First-principles data

GGA-PBEsol predicts that orthorhombic SnK₂O₃ in No. 62 (biaxially strained by +4.5% in the (100) plane) has an average in-plane normal stress (+ tensile, − compressive) of 3.558 GPa.

r²SCAN predicts that orthorhombic Ti₂CaSrO₆ in No. 65 (biaxially strained by -2% in the (001) plane) has an average in-plane normal stress (+ tensile, − compressive) of -6.865 GPa.